First-principles data

1. clean Mo(110), bis(ethylcyclopentadienyl)ruthenium adsorbed on a full inhibitor layer of (dimethylamino)trimethylsilane (bound by SiMe3(NMe2) → SiC5H14N* + ½ H2; 2.0 per nm²), 1.54 nm² cell: r²SCAN+rVV10 (remark: the adsorbed precursor has a lower state, perhaps behind a barrier) shortest intermolecular H···H contact (molecule to inhibitor) 2.19 Å, z(Ru, precursor) − z(top heavy atom, undisturbed layer) 2.4 Å, net QTAIM (Bader) charge of the adsorbed species -0.01 e
2. clean Ru(0001), (2,4-dimethylpentadienyl)(ethylcyclopentadienyl)ruthenium adsorbed on a full inhibitor layer of butanal (bound by butanal → C4H7O* + ½ H2; 3.8 per nm²), 1.57 nm² cell: r²SCAN+rVV10 shortest intermolecular H···H contact (molecule to inhibitor) 2.14 Å, z(Ru, precursor) − z(top heavy atom, undisturbed layer) 2.3 Å, net QTAIM (Bader) charge of the adsorbed species 0.01 e
3. amorphous HfO2 with 6.7 OH/nm², (cyclopentadienyl)tris(dimethylamido)hafnium adsorbed on a full inhibitor layer of acetylacetone (enol) (bound by Hacac + OH* → C5H7O2* + H2O; 3.3 per nm²), less one molecule per cell,, 1.19 nm² cell: r²SCAN+rVV10 (remark: one patch of a glass that a learned potential made) shortest intermolecular H···H contact (molecule to inhibitor) 2.11 Å, z(Hf, precursor) − z(top heavy atom, undisturbed layer) 2.2 Å, net QTAIM (Bader) charge of the adsorbed species 0.00 e
4. amorphous Al2O3 with 7.2 OH/nm², bis(ethylbenzene)molybdenum adsorbed on a full inhibitor layer of butylphosphonic acid (bound by BuPO3H2 + OH* → PC4H10O3* + H2O; 5.4 per nm²), less one molecule per cell,, 1.11 nm² cell: r²SCAN+rVV10 (remark: crowded by its periodic images; one patch of a glass that a learned potential made; the reference layer relaxed to a lower form; the slab has a lower form) shortest intermolecular H···H contact (molecule to inhibitor) 2.14 Å, z(Mo, precursor) − z(top heavy atom, undisturbed layer) 0.0 Å, net QTAIM (Bader) charge of the adsorbed species 0.03 e
5. a-Si3N4 slab terminated by NH2 (4.3 nm⁻²) and NH (4.3 nm⁻²), tetrakis(dimethylamido)hafnium adsorbed on a full inhibitor layer of pivalic acid (bound by tBuCOOH + NH2* → C5H9O2* + NH3; 3.4 per nm²), less one molecule per cell,, 1.16 nm² cell: r²SCAN+rVV10 (remark: one patch of a glass that a learned potential made; the slab has a lower form) shortest intermolecular H···H contact (molecule to inhibitor) 2.28 Å, z(Hf, precursor) − z(top heavy atom, undisturbed layer) 1.9 Å, net QTAIM (Bader) charge of the adsorbed species 0.01 e
6. clean Cu(111), tetrakis(dimethylamido)hafnium adsorbed on a full inhibitor layer of butyl(dimethylamino)dimethylsilane (bound by SiMe2(nBu)(NMe2) → SiC8H20N* + ½ H2; 1.3 per nm²), 1.48 nm² cell: r²SCAN+rVV10 shortest intermolecular H···H contact (molecule to inhibitor) 2.15 Å, z(Hf, precursor) − z(top heavy atom, undisturbed layer) 1.7 Å, net QTAIM (Bader) charge of the adsorbed species -0.01 e
7. clean W(110), methoxo(methyl)bis(methylcyclopentadienyl)hafnium adsorbed on a full inhibitor layer of bis(dimethylamino)dimethylsilane (bound by SiMe2(NMe2)2 → SiC4H12N* + C2H6N*; 1.3 per nm²), 1.48 nm² cell: r²SCAN+rVV10 shortest intermolecular H···H contact (molecule to inhibitor) 2.01 Å, z(Hf, precursor) − z(top heavy atom, undisturbed layer) 3.2 Å, net QTAIM (Bader) charge of the adsorbed species -0.01 e
8. amorphous SiO2 with 4.1 OH/nm², bis(tert-butylimido)bis(dimethylamido)molybdenum adsorbed on a full inhibitor layer of bis(dimethylamino)dimethylsilane (bound by SiMe2(NMe2)2 + H* → SiC4H12N* + C2H7N; 2.1 per nm²), less one molecule per cell,, 1.45 nm² cell: r²SCAN+rVV10 (remark: one patch of a glass that a learned potential made; the reference layer relaxed to a lower form; the slab has a lower form) shortest intermolecular H···H contact (molecule to inhibitor) 2.17 Å, z(Mo, precursor) − z(top heavy atom, undisturbed layer) 1.0 Å, net QTAIM (Bader) charge of the adsorbed species 0.01 e
9. bare TiN(100), bis(ethylcyclopentadienyl)ruthenium adsorbed on a full inhibitor layer of ethanol (bound by EtOH → C2H5O* + ½ H2; 6.7 per nm²), less one molecule per cell,, 1.78 nm² cell: r²SCAN+rVV10 (remark: its electronic state is in doubt) shortest intermolecular H···H contact (molecule to inhibitor) 2.17 Å, z(Ru, precursor) − z(top heavy atom, undisturbed layer) 2.4 Å, net QTAIM (Bader) charge of the adsorbed species 0.02 e
10. a-WO3 with 4.1 OH/nm² (W native oxide model), tricarbonyl(trimethylenemethane)ruthenium adsorbed on a full inhibitor layer of trimethoxy(propyl)silane (bound by Si(nPr)(OMe)3 + H* → SiC5H13O2* + CH4O; 2.0 per nm²), less one molecule per cell,, 1.46 nm² cell: r²SCAN+rVV10 (remark: one patch of a glass that a learned potential made) shortest intermolecular H···H contact (molecule to inhibitor) 2.14 Å, z(Ru, precursor) − z(top heavy atom, undisturbed layer) -0.4 Å, net QTAIM (Bader) charge of the adsorbed species 0.01 e